GGA-PBEsol predicts that the (010) orthorhombic WTi surface in Cmmm, #65 (6.8 Å film) has a density of states within about 0.2 eV of the Fermi level of 1.540 states/eV per atom.
GGA-PBEsol gives the (111) surface of L12 PdCu3 in Pm-3m (8.4 Å film) (remark: doubtful) a density of states within about 0.2 eV of the Fermi level of 0.341 states/eV per atom.
GGA-PBEsol gives a thin film exposing the (0001) face of SnPb3 (about 11 Å thick) a density of states within about 0.2 eV of the Fermi level of 0.548 states/eV per atom.
GGA-PBE predicts that the (111) surface of Fe in Fm-3m (5.9 Å film) (remark: doubtful) has a density of states within about 0.2 eV of the Fermi level of 1.765 states/eV per atom.
GGA-PBEsol gives tetragonal Fe2KAs2 in I4/mmm, #139 a density of states within about 0.2 eV of the Fermi level of 0.826 states/eV per atom, a spin polarisation near the Fermi level of -63.99 % and a largest spin moment on one atom of 0.888 μB.
GGA-PBEsol predicts that the (010) surface plane of orthorhombic CuSe2 (copper diselenide) in Pnnm, #58 (18.7 Å film) has a density of states within about 0.2 eV of the Fermi level of 0.523 states/eV per atom.
SCAN predicts that tetragonal InPd2Lu2 in P4/mbm, #127 (remark: doubtful) has a density of states within about 0.2 eV of the Fermi level of 0.496 states/eV per atom.
GGA-PBEsol predicts that a thin film exposing the (10-10) face of NbN (niobium nitride) (about 10 Å thick) has a density of states within about 0.2 eV of the Fermi level of 0.523 states/eV per atom.
PW91 predicts that a thin film exposing the (10-11) face of In (indium) (about 12 Å thick, with Sn for the outermost In) has a density of states within about 0.2 eV of the Fermi level of 0.470 states/eV per atom.
GGA-PBE gives a (11-20) film of CaSi2 (about 12 Å thick) a density of states within about 0.2 eV of the Fermi level of 0.208 states/eV per atom.
WC predicts that a thin film exposing the (0001) face of NbC (niobium carbide) (about 9 Å thick) has a density of states within about 0.2 eV of the Fermi level of 0.413 states/eV per atom.
r²SCAN predicts that the (010) orthorhombic ordered Zr0.25Ti1.75N surface in Amm2, #38 (7.0 Å film) has a density of states within about 0.2 eV of the Fermi level of 0.729 states/eV per atom.
GGA-PBE gives the (100) MnP-type nickel monosilicide surface in Pnma, #62 (7.8 Å film) (remark: doubtful) a density of states within about 0.2 eV of the Fermi level of 0.556 states/eV per atom.
GGA-PBEsol predicts that orthorhombic PtIr3 in Pmmn, #59 has a density of states within about 0.2 eV of the Fermi level of 1.054 states/eV per atom.
WC gives the (110) surface of CoCuAl in I4mm (6.0 Å film) a density of states within about 0.2 eV of the Fermi level of 1.040 states/eV per atom, a spin polarisation near the Fermi level of -54.20 % and a largest spin moment on one atom of 0.963 μB.
RPBE predicts that the (110) tetragonal PtRh surface in P4/mmm, #123 (11.6 Å film) has a density of states within about 0.2 eV of the Fermi level of 1.783 states/eV per atom.
r2SCAN+SOC gives the (10-10) surface of MoNbAs2 in P-3m1 (14.4 Å film) a density of states within about 0.2 eV of the Fermi level of 0.486 states/eV per atom.
GGA-PBEsol predicts that a thin film exposing the (110) face of AlCuNi (about 12 Å thick, with Sn for the outermost Al) has a density of states within about 0.2 eV of the Fermi level of 0.491 states/eV per atom.
GGA-PBEsol gives rock-salt ZrN in Fm-3m a density of states within about 0.2 eV of the Fermi level of 0.336 states/eV per atom and a mean Fermi velocity of 10.14 10⁵ m/s.
GGA-PBEsol gives the (010) surface plane of rammelsbergite (nickel diarsenide) (8.6 Å film) a density of states within about 0.2 eV of the Fermi level of 0.468 states/eV per atom.
GGA-PBE predicts that the (111) CaF2-type cobalt disilicide surface (15.4 Å film) has a density of states within about 0.2 eV of the Fermi level of 0.470 states/eV per atom.
r²SCAN predicts that the (001) tetragonal Hf3C2N surface in I4/mmm, #139 (20.6 Å film) has a density of states within about 0.2 eV of the Fermi level of 0.162 states/eV per atom.
GGA-PBE gives the (11-20) surface of CoFe in R-3m (5.1 Å film) a density of states within about 0.2 eV of the Fermi level of 1.177 states/eV per atom, a spin polarisation near the Fermi level of -69.29 % and a largest spin moment on one atom of 2.928 μB.
PBE+D3 predicts that hexagonal In2AuAgO4 in P-6m2, #187 (remark: doubtful) has a density of states within about 0.2 eV of the Fermi level of 0.074 states/eV per atom.
WC predicts that the (110) tetragonal Al2CuNi surface in P4/mmm, #123 (4.1 Å film) has a density of states within about 0.2 eV of the Fermi level of 0.365 states/eV per atom.
GGA-PBE predicts that the (001) surface of TaNb2C3 in Immm (19.0 Å film) has a density of states within about 0.2 eV of the Fermi level of 0.392 states/eV per atom.
GGA-PBEsol gives the (100) tetragonal Co3V surface in I4/mmm, #139 (5.2 Å film) (remark: doubtful) a density of states within about 0.2 eV of the Fermi level of 1.571 states/eV per atom, a spin polarisation near the Fermi level of -40.29 % and a largest spin moment on one atom of 1.540 μB.
GGA-PBE gives the (010) orthorhombic ordered BaSi1.5Ge0.5 surface in Imm2, #44 (4.7 Å film) a density of states within about 0.2 eV of the Fermi level of 0.558 states/eV per atom.
vdW-DF-cx predicts that the (0001) surface of ScSn3 in P63/mmc (5.6 Å film) (remark: doubtful) has a density of states within about 0.2 eV of the Fermi level of 0.548 states/eV per atom.
GGA-PBEsol predicts that the (110) bcc vanadium surface (10.6 Å film) has a density of states within about 0.2 eV of the Fermi level of 1.677 states/eV per atom.
GGA-PBE gives the (010) orthorhombic MoTi surface in Cmmm, #65 (7.0 Å film) a density of states within about 0.2 eV of the Fermi level of 1.291 states/eV per atom.
GGA-PBEsol gives the (111) body-centered cubic potassium surface (9.0 Å film) (remark: doubtful) a density of states within about 0.2 eV of the Fermi level of 1.032 states/eV per atom.